Calculated properties

ωB97M-V/SMD//B3LYP-D4 run on the first transition state in the aqueous cleavage of the Si-H bond of Si-H at a corner of a ten-atom cage cut from silicon and capped with H, as on a (111) face (a cluster model of silicon) by OH⁻, 3 further explicit waters, etchant at 1 mol/L, associative path; at this point: Si-O forms finished: Si(central)–H(leaving) Wiberg index = 0.94, IAO charge on the central Si atom = 0.16 e, IAO partial charge of the leaving hydrogen atom = -0.10 e, Si-O Wiberg bond order (forming bond) = 0.11
scalar-relativistic MP2 run on isolated neutral He–Zr diatomic system, lowest-lying state found, measured from the free-atom dissociation limit (remark: not checked against measurements) finished: interaction energy at a separation of 1.3 Å = 5.792 eV, interaction energy at a separation of 1.4 Å = 3.723 eV, interaction energy at a separation of 1.5 Å = 2.410 eV, interaction energy at a separation of 1.6 Å = 1.601 eV, interaction energy at a separation of 1.8 Å = 0.826 eV, interaction energy at a separation of 2 Å = 0.553 eV
HSE06-D3//r2SCAN+rVV10 run on AlMe2Cl adsorbed on Si0.5Ge0.5(100)-(2×1), with one Cl on each dimer atom, 0.82 intact molecules per nm² (remark: not checked against measurements; one random arrangement of the alloy; counts from the monomer, though the vapour can be largely dimers; at best metastable, as a reacted form is lower in r2SCAN+rVV10) finished: E_slab+ads − E_slab − E_ads,free = -0.58 eV
DFT-r2SCAN run on non-crystalline In–Ga–Zn oxide with [In]:[Ga]:[Zn] = 3:2:1, O atom (bonded to 3 In and 1 Zn; to 2 In and 1 Zn without the defect; 2.77 Å from the defect) at an O vacancy holding one H (charge +1; as H on metal; the missing O was bonded to 2 In and 2 Ga; nearest metals Ga at 2.1 Å, In at 2.2 Å, In at 2.2 Å, Ga at 2.4 Å and In at 3.5 Å) (remark: not checked against measurements; a learned potential made the glass; without the cell's charged background, about 0.2 eV higher per unit of positive charge; with the core hole its sign may differ) finished: initial-state O 1s core-level binding energy shift relative to the O average in the defect-free film = 0.17 eV, O 1s binding energy shift without final-state effects, relative to the same atom in the absence of the defect = 0.12 eV
DFT-r2SCAN run on rock-salt ZrN (space group Fm-3m), C on N's site (remark: not checked against measurements) finished: principal value of the isotropic elastic dipole tensor, P (positive = expansive) = 3.4 eV
DFT-HSE06 run on HfZrO4 (space group Pc), F on O's site next to a vacancy of Zr, an ordered alloy, in its lowest form at each charge (remark: its two charges lie on unlike sites or axes; not checked against measurements) finished: (-1/-3) level relative to the valence band maximum = 1.72 eV, pressure dependence of the (-1/-3) level above EV, d(ET − EV)/dP = 8 meV/GPa, d(EC − ET)/dp, -1/-3 level = 3 meV/GPa
rev-vdW-DF2 run on CH3N(CH3)NH* dissociation into N(CH3)2* + NH* on the nitrogen-terminated (10-11) surface of ε-TaN finished: breaking N–N bond length in the transition state = 1.75 Å, magnitude of the imaginary frequency at the transition state in the rigid-slab approximation = 566 1/cm, Bader charge on the adsorbate in the transition state (net) = -0.69 e, change in forward activation energy on including zero-point energy = -0.08 eV
DFT-HSE06 run on rock-salt ZrC, r2SCAN-optimized geometry finished: ρ₀λ figure of merit in the constant-mean-free-path approximation = 32.4 ×10⁻¹⁶ Ω m²
DFT-PBEsol run on W(110)-supported Re4 cluster, lowest-lying isomer found, unreacted with the support (remark: the same calculation in r2SCAN+rVV10 missed its lab check) finished: Eb = [n E_adatom/slab − E_cluster/slab − (n − 1) E_slab]/n = 0.25 eV, reaction energy for cluster(N) → cluster(N−1) + isolated adatom, all adsorbed = 0.62 eV, energy per atom relative to the bulk metal = 0.92 eV, binding energy per atom relative to free atoms (positive = bound) = 7.87 eV, dissociation energy into adsorbed 2-atom and 2-atom clusters = 1.07 eV
DFT-r2SCAN run on the 180° domain wall on (31-40) in wurtzite AlN, an IDB* with a kink every 3½ cells, whose step moves those kinks, at +3% biaxial strain across the polar axis (remark: not checked against measurements) finished: EDW = 233.8 mJ/m², domain-wall migration barrier per unit area = 108.1 mJ/m², polarization difference across the domain wall = 241.9 μC cm⁻²
harmonic transition-state theory on optB88-vdW//rev-vdW-DF2 run on the reaction SiH2I2* → SiH2I* + I* on Si-terminated ZrSi2(021) (axes c < a < b) (remark: the same calculation in rev-vdW-DF2 missed its lab check on barriers) finished: log10 k_fwd (s⁻¹) at 200 °C = 11.7, log10 k_fwd (s⁻¹) at 300 °C = 11.8, log10 k_fwd (s⁻¹) at 400 °C = 11.8, log10 kb (s⁻¹ per site, unit coverages) at 300 °C = -2.8, log10 of the reaction probability per incident gas molecule at 300 °C = 0.0
RPBE ΔSCF on r2SCAN+rVV10 geometries run on bare RuAl(110) surface, Si atom (in C5H16NSi2; bonded to N and 2 C, and to Ru of the surface) of reacted SiMe3(NHSiMe3) (split into C5H16NSi2 (on Ru) and CH3 (on Ru)), surface coverage 1.00 nm⁻² (remark: not checked against measurements; other products may be lower) finished: core-level Si 2p3/2 binding-energy shift (relative to Si bonded to N and 3 C in gaseous SiMe3(NHSiMe3), after adding the adsorbate-free surface's work function) = -1.24 eV
HSE06 on r2SCAN geometries run on amorphous In-Zn oxide (In:Zn = 1:1), O atom (bonded to 3 In and 1 Zn; 3.52 Å from the defect) at an O vacancy (charge +2; the missing O was bonded to 4 In; nearest metals In at 2.1 Å, In at 2.3 Å, In at 2.3 Å, In at 2.6 Å and Zn at 3.0 Å) (remark: such values missed their lab check; a learned potential made the glass) finished: electric quadrupole coupling constant C_Q of the O-17 nucleus = -2.66 MHz
B2GP-PLYP-D3(BJ)//ωB97X-D3(BJ) run on dissociative electron attachment to gas-phase ScBr2(NH2) yielding Br⁻ and ScBr(NH2) (remark: not checked against measurements) finished: minimum energy thermochemically required for the reaction at 0 K = 1.52 eV
HSE06 + transition-state theory with r2SCAN prefactors run on interstitial H in amorphous In-Ga oxide (In:Ga = 3:1), 180-atom sample no. 5 (remark: a learned potential made the glass; the activation energy is too high, to judge by measurements) finished: activation energy for defect diffusion (charge +1, 100–400 °C) = 1.56 eV, log₁₀(D₀ / cm² s⁻¹) for charge state +1, 100–400 °C = -1.2
DFT-HSE06 run on O on N's site in a stack of orthorhombic Hf0.5Zr0.5O2 between TiN(111) electrodes with 5.6 more O per nm², in the electrode, 1.1 Å from interface 1, coordinated by 6 Ti, 6.3×10¹³ cm⁻² (remark: one site in one model; run without spin; not checked against measurements) finished: defect formation energy at the electrode Fermi level, referenced to O2 and N2 molecules = -1.19 eV
r2SCAN+rVV10 run on a-InGaZnO4 at a surface coverage of 6.9 OH/nm², reaction OH* + N2H4 → NHNH2* + H2O (surface group's replacement), cell area 1.16 nm² (remark: one patch of a glass that a learned potential made) finished: TS bond length of the new H-O bond = 1.22 Å, TS bond length of the new Ga-N bond = 2.05 Å, TS bond length of the scissile N-H bond = 1.29 Å, TS bond length of the scissile Ga-O bond = 2.09 Å, lower bound on the imaginary barrier frequency ω‡ = 995 1/cm
detailed balance with unit sticking on optB88-vdW//rev-vdW-DF2 run on HfBr4/HfSi(210) adsorption system (Si-terminated surface, crystal axes chosen so that b < c < a) (remark: the same calculation in rev-vdW-DF2 missed its lab check on binding energies) finished: base-10 logarithm of the desorption rate constant in s⁻¹ at 200 °C = -11.3, base-10 logarithm of the desorption rate constant in s⁻¹ at 300 °C = -6.3, base-10 logarithm of the desorption rate constant in s⁻¹ at 400 °C = -2.8
HSE06 on r2SCAN+rVV10 geometries run on non-polar Pbcn phase of Hf0.5Zr0.5O2 with 18.8% of the cations replaced by Ge, zero stress, one Hf13Zr13Ge6O64 special quasirandom structure (SQS) (remark: not checked against measurements) finished: theoretical VBM–CBM gap (counting any defect levels) = 5.57 eV
rev-vdW-DF2 run on adlayer of atomic Si on Ru/Si-terminated CsCl-type RuSi(110), supercell area of 0.97 nm² finished: φ (coverage 14.4 nm⁻²) = 4.31 eV, mean Bader partial charge summed over each adsorbate, at 14.4 adsorbates per square nanometer = 0.09 e
r2SCAN+rVV10 on rescaled rev-vdW-DF2 geometries run on outward diffusion of N at the Rh(111) surface, 1.8 N atoms/nm², from its most stable site 2.15 to 4.3 Å deep to that up to 2.15 Å deep (remark: the slab may have a lower magnetic state) finished: overall activation energy (no ZPE) = 1.82 eV
PBE0-D3(BJ)//ωB97X-D3(BJ) run on gas-phase dissociative ionization e⁻ + SiMe3(NH2) → SiMe3⁺ + NH2 + 2 e⁻ (remark: not checked against measurements) finished: minimum energy thermochemically required for the reaction at 0 K = 10.67 eV
LDA on r2SCAN+rVV10 geometries run on short-circuited metal-insulator-metal stack (metal: Pt(111), insulator: wurtzite Al0.67Sc0.33N(0001)), 8 cation planes thick, ordered alloy with zigzag chains of the rarer cation, fcc Pt strained to fit the film, abrupt single-domain model, with 1/3 N added for each outermost cation at its top interface, polarized away from the top interface (remark: the same calculation in HSE06 missed its lab check) finished: electron SBH at the interface on the tail side of the polarization vector = 1.87 eV, electron Schottky barrier height with polarization pointing toward the interface = 1.75 eV, hole barrier Φh at the interface with negative bound polarization charge = 0.88 eV, Schottky barrier for holes ΦBp (P toward the contact) = 1.01 eV
optB88-vdW//rev-vdW-DF2 run on SiF3 adsorbed on Si-terminated tetragonal WSi2(112) (remark: the same calculation in rev-vdW-DF2 missed its lab check) finished: E_form (ref. HF(g), SiH4(g), H2(g)) = -4.85 eV
DFT-r2SCAN run on H at the Σ9 (114)[1-10] symmetric tilt grain boundary in fcc Ir, most stable site, one solute atom per 1.25 nm² finished: r_min(H–Ir) measured from the solute = 1.74 Å, QTAIM charge of the H solute = -0.07 e, volume of the Voronoi polyhedron around the H solute = 10.5 Å³
transition-state theory on optB88-vdW//r2SCAN+rVV10 run on bare Ru(0001), reaction [C3H8N]* + Hf(NMe2)4 → NMe2* + [C3H8N]Hf(NMe2)3* (Hf(NMe2)4 = tetrakis(dimethylamido)hafnium) at a full inhibitor layer of trimethylamine (bound by NMe3 → C3H8N* + ½ H2; 3.2 per nm²), 1.57 nm² cell, gas at 10 Pa (remark: not checked against measurements; from a constrained structure, not a true saddle; the true top may be higher; with estimated vibrations) finished: lg(k/s⁻¹) for the reaction starting from the adsorbed state, 250 °C = -2.9
r2SCAN+rVV10 run on 2D Ga2Se3 monolayer of the α-In2Se3 structure type, fixed-cell homogeneous polarization reversal path at a biaxial strain of -4% (remark: not checked against measurements) finished: switching barrier = 102.79 meV per 5-atom cell
DD-PBE0 on HSE06 geometries run on Si, complex of substitutional indium and the silicon self-interstitial, charge 0, spin 1/2, about Cs symmetry, nucleus: Si with 4 Si at 2.36 to 2.37 Å, 4.35 Å from the atom with the most spin, mean of 2 alike (remark: probably depends on the cell's size) finished: spin density integrated over the atom's Voronoi cell = 0.015 electrons
binary-encounter-Bethe (BEB) theory on Hartree-Fock orbitals with an ωB97M-V threshold run on gaseous SiBr4, name: silicon tetrabromide (remark: not checked against measurements) finished: peak total electron-impact ionisation cross-section = 17.8 Å², energy of the electron-impact ionisation cross-section maximum = 63 eV
DFT (LDA) run on 4-monolayer MoS2 film in the AbA/BcB/CaC/AbA configuration, stacking written from the bottom layer up, anion sites capitalized (remark: not checked against measurements) finished: energy of the valence band top measured from the vacuum level above = -5.537 eV, vacuum-aligned CBM (top-side vacuum reference) = -4.717 eV
DD-r2SCAN run on Cu2O (space group Pn-3m), Zn on Cu's site, in its lowest form at each charge (remark: not checked against measurements) finished: defect relaxation volume for q = 0 = 2.3 Å³
ωB97X-D3(BJ) run on the product complex of the gas-phase oxygen transfer CrO2Cl2 + CO → CrOCl2 + CO2, singlet (remark: spin-contaminated) finished: entropy difference ΔS vs. free reactants (298 K, 1 bar) = -112.5 J/(mol K), oxygen–oxygen distance for the additional bond joining the two reactants = 2.32 Å, oxygen–oxygen Mayer bond order for the additional bond joining the two reactants = 0.21, Hirshfeld charge of the first reactant fragment = -0.30 e, magnitude of the net spin population on the first reactant's atoms = 0.00